Computed values

ordered Zr0.5Ti0.5Si2 (C2/m) was studied in PBEsol+DMFT, where its largest local d moment surviving at long times in the paramagnet equals 0.124 Bohr magnetons, its largest equal-time local magnetic moment of any d shell equals 1.627 Bohr magnetons and its quasiparticle mass enhancement equals 1.053.
CoTiGe (P-62m) (under biaxial strain of +2.4% in the (0001) plane) was studied in PBEsol+DMFT, where its largest local d moment surviving at long times in the paramagnet equals 0.328 Bohr magnetons, its largest equal-time local magnetic moment of any d shell equals 1.616 Bohr magnetons and its quasiparticle mass enhancement equals 1.460.